Computed values

Compound, Space group, System, Theory, Remark, Result
HfZrO₄, Pc, "pair made of Ga at the Hf position and Si at the Hf position (Ga(Hf)–Si(Hf)), polar orthorhombic phase, Hf and Zr in alternate (001) planes, charge 0, spin 1/2, about C1 symmetry, nucleus: Zr with 7 O at 2.01 to 2.39 Å, 2.39 Å from the atom with the most spin", PBEsol on HSE06 geometries, "a lower, rearranged state exists", quadrupolar coupling constant of ⁹¹Zr -53.5 MHz; Voronoi atomic spin population ρ -0.003 electrons
AlN, -, "pair made of Zr at the Al position and a vacancy on the Al sublattice (Zr(Al)–V(Al)), charge -1, spin 1/2, about C1 symmetry, nucleus: Zr with 5 N at 1.93 to 2.52 Å, part of the defect, 4.27 Å from the atom with the most spin", r2SCAN on HSE06 geometries, "the sign means little, as η is near 1", quadrupolar coupling constant of ⁹¹Zr -39.4 MHz
alpha-quartz SiO2, P3221, "Zr on Si's site next to Zr on Si's site, charge -1, spin 1/2, about C1 symmetry, nucleus: Zr with 4 O at 1.97 to 1.99 Å, part of the defect and with the most spin", r2SCAN on HSE06 geometries, "not checked against measurements; a lower, rearranged state exists", quadrupolar coupling constant of ⁹¹Zr 55.7 MHz
monoclinic ZrO₂, -, "Ru at the Zr position (Ru(Zr)), charge +2, spin 1, about C1 symmetry, nucleus: Zr with 7 O at 2.04 to 2.27 Å, 3.45 Å from the atom with the most spin", DD-PBE0 on HSE06 geometries, not checked against measurements; the ground state is unsure, quadrupolar coupling constant of ⁹¹Zr -27.9 MHz
MgO, -, "Zr at the Mg position (Zr(Mg)), charge +1, spin 1/2, about D4h symmetry, nucleus: Zr with 6 O at 2.10 to 2.18 Å, part of the defect and with the most spin", HSE06, not checked against measurements, quadrupolar coupling constant of ⁹¹Zr -15.7 MHz; quadrupole asymmetry parameter 0.00
alpha-Al₂O₃, -, "pair made of Ge at the Al position and Zr at the Al position (Ge(Al)–Zr(Al)), charge +1, spin 1/2, about C3 symmetry, nucleus: Zr with 6 O at 2.04 to 2.08 Å, part of the defect, 2.74 Å from the atom with the most spin", r2SCAN on HSE06 geometries, this charge is never the stable one, quadrupolar coupling constant of ⁹¹Zr -22.6 MHz; Voronoi atomic spin population ρ 0.055 electrons